{"formula": "alpha-AlF3", "sg": "R-3c", "case": "Nb on Al's site", "xc": "DD-RSH-CAM", "remark": "less sure for a partly filled d or f shell; the host's gap may be too wide", "(-2/-1) thermodynamic transition level above the valence band edge [eV]": 14.86, "(-2/-1) thermodynamic transition level below the conduction band edge [eV]": 0.66}
{"formula": "fluorite PtAl2(110) with 16.2 O atoms per nm², deposited at random and annealed", "case": "mean of 2 samples, 148 Å² surface cell", "xc": "PBEsol + SOC + Boltzmann transport", "remark": "the same calculation in r2SCAN missed its lab check on pure metals", "surface diffuseness 1 − p (0 = fully specular)": 0.840, "one surface's contribution to (ρ − ρ_0)d in a thick film, averaged over all current directions [μΩ cm nm]": 12.98, "surface-scattering contribution to the resistivity–thickness product per surface, thick-film limit, current along [1-10] [μΩ cm nm]": 13.57, "surface-scattering contribution to the resistivity–thickness product per surface, thick-film limit, current along [001] [μΩ cm nm]": 12.38}
{"formula": "AlH3(N(CH3)3) adsorbed on Al/Ni-terminated NiAl(110) precovered with 1.2 iPr-dad per nm²", "case": "1.64 nm² cell, iPr-dad: 1,4-diisopropyl-1,4-diazabutadiene", "xc": "rev-vdW-DF2", "remark": "this method missed its lab check on clean surfaces; the clean surface's cell may differ in width", "change in adsorbate binding energy from the clean surface (positive = weakened, negative = strengthened) [eV]": 0.16}
{"formula": "beta-gallium sesquioxide", "sg": "C2/m", "case": "Cl–Zn defect pair (Cl_O–Zn_Ga), charge +1, spin 1/2, on the Ga site with 4 O at a mean 1.84 Å and the O site with 3 Ga at a mean 1.91 Å, about C1 symmetry, nucleus: Ga with 4 O at 1.82 to 1.88 Å, 3.12 Å from the atom with the most spin", "xc": "r2SCAN on HSE06 geometries", "⁶⁹Ga nuclear quadrupole coupling eQV_zz/h [MHz]": 21.0, "site spin magnetisation (Voronoi-cell integration) [electrons]": -0.004}
{"formula": "zinc-blende GaAs", "sg": "F-43m", "case": "interstitial As, net spin 0 μB at charge +1 and 1 μB at charge 0, in a metastable form at charge 0", "xc": "DD-r2SCAN", "remark": "one vibration describes it poorly; such barriers missed their lab check, and real ones can be far lower", "classical activation energy for electron capture at charge +1, from the CC diagram [eV]": 0.14}
{"formula": "capacitor stack at 0 V (film: wurtzite AlN (0001), both electrodes: Ru (0001))", "case": "8 cation planes thick, hcp Ru strained to fit the film, abrupt single-domain model, with 1/3 N added for each outermost cation at its top interface, polarized toward the top interface, at the interface that the polarization points away from", "xc": "r2SCAN+rVV10", "remark": "not checked against measurements", "interfacial N–Ru contact density (N in the film, Ru in the electrode) [per nm²]": 12.0, "shortest N(film)–Ru(electrode) distance [Å]": 2.17, "average N(film)–Ru(electrode) bond length [Å]": 2.21, "interfacial Al–Ru contact density (Al in the film, Ru in the electrode) [per nm²]": 16.0, "shortest Al(film)–Ru(electrode) distance [Å]": 2.81, "average Al(film)–Ru(electrode) bond length [Å]": 2.91}
{"formula": "bimolecular gas-phase abstraction step GeH3 + AlCl3 → GeH3Cl + AlCl2", "xc": "transition-state theory with Eckart tunneling on CCSD(T)//ωB97X-D3(BJ)", "remark": "this method's rates of abstraction were about tenfold off measurements; its basis overbinds saddles with such heavy atoms, so the barrier is probably too low", "log10 of the high-pressure-limit rate constant (cm³ molecule⁻¹ s⁻¹) at 100 °C": -25.1, "log10 of the high-pressure-limit rate constant (cm³ molecule⁻¹ s⁻¹) at 200 °C": -22.4, "log10 of the high-pressure-limit rate constant (cm³ molecule⁻¹ s⁻¹) at 300 °C": -20.7, "log10 of the high-pressure-limit rate constant (cm³ molecule⁻¹ s⁻¹) at 400 °C": -19.4}
{"formula": "layered hexagonal (held flat) GaN with Li on 4.17% of the cation sites and Si on 8.33% of the cation sites", "case": "stress-free, one quasi-random Ga42Si4Li2N48 cell", "xc": "PBEsol", "remark": "not checked against measurements", "a-axis lattice constant [Å]": 3.294, "unit-cell edge c [Å]": 4.652}